bare Ru(0001) surface, I atom (in I3Ti; bonded to Ti, and to 3 Ru of the surface; one of 3 alike) of reacted TiI4 (split into I3Ti (on Ru) and I (on Ru)), coverage 0.99 per nm² by RPBE ΔSCF on r2SCAN+rVV10 geometries (remark: its lab check passed, but had no case like this; other products may be lower) => I 3d5/2 core-level binding energy relative to EF (calibrated against one experimental peak) 620.32 eV